First-principles data

Q: What does DFT-PBE give for LiPbTiH6 (space group F-43m)?
A: The enthalpy of formation is 0.12 eV per atom.

Task: estimate the DFT-PBEsol result for Au3CuSn4 (space group P-3m1).
Answer: enthalpy of formation -0.20 eV per atom